Simulation summary

According to DFT (r2SCAN), tau4-FeAl3Si2 (Pbcn) has an ω_max of 490 1/cm, a phonon band centre of 273 1/cm, a Debye temperature Θ_D based on the mean phonon frequency ⟨ω⟩ of 523 K, a largest frequency gap in the phonon band structure of 35 1/cm, an E_ZPE of 50.7 meV atom⁻¹ and a constant-volume specific heat (Cv, 298 K) of 0.666 J/(g K). According to r²SCAN+rVV10, elpasolite Cs2NaHoCl6 has an average phonon frequency of the Cs atoms of 48 1/cm, an average phonon frequency of the Na atoms of 180 1/cm, an average phonon frequency of the Ho atoms of 115 1/cm and an average phonon frequency of the Cl atoms of 141 1/cm. According to r²SCAN+U, Zn3MnFe8O16 (P-4m2) (at a temperature of 300 K) has a cubic-to-harmonic force ratio in percent at classical thermal displacements of 17, a % of heat-carrying phonon scattering from 4ph processes of 4 and a Wigner coherence term as a percentage of total κ_L of 3. According to r²SCAN + spin-orbit coupling, valence-band holes in LuSBr (Pmmn) has a Seebeck coefficient at 600 K and a carrier concentration of 1e+18 cm⁻³ of 605 μV K⁻¹, a Seebeck coefficient at 600 K and a carrier concentration of 1e+19 cm⁻³ of 409 μV K⁻¹, a Seebeck coefficient at 600 K and a carrier concentration of 1e+20 cm⁻³ of 227 μV K⁻¹ and a Seebeck coefficient at 600 K and a carrier concentration of 1e+21 cm⁻³ of 98 μV K⁻¹. At the DFT (r2SCAN) level, YSc(AsO4)2 (I-4m2) (at 300 K) shows a cubic-to-harmonic force ratio in percent at classical thermal displacements of 14, a % of heat-carrying phonon scattering from 4ph processes of 7 and a Wigner coherence term as a percentage of total κ_L of 6. At the DFT (r2SCAN) level, Zn2Sn3O8 (C2/m) shows an average phonon frequency of the Zn atoms of 181 1/cm, an average phonon frequency of the Sn atoms of 207 1/cm and an average phonon frequency of the O atoms of 462 1/cm. At the HSE06 + spin-orbit coupling level, CB electrons in ordered Sr0.5Ca0.5TiO3 (Pmc21) shows a Seebeck coefficient at 300 K and a carrier concentration of 1e+18 cm⁻³ of -552 μV K⁻¹, a Seebeck coefficient at 300 K and a carrier concentration of 1e+19 cm⁻³ of -360 μV K⁻¹, a Seebeck coefficient at 300 K and a carrier concentration of 1e+20 cm⁻³ of -205 μV K⁻¹ and a Seebeck coefficient at 300 K and a carrier concentration of 1e+21 cm⁻³ of -96 μV K⁻¹. According to r²SCAN+U and HSE06, Mn(PO4)F (P-1) has an optical permittivity ε_opt of 4.34, an ε_ion of 6.44, a refraction index of 2.08, a linear birefringence of 0.271, a normal-incidence reflectance below the band gap of 0.124 and an α_el of 9.82 Å³ per formula unit.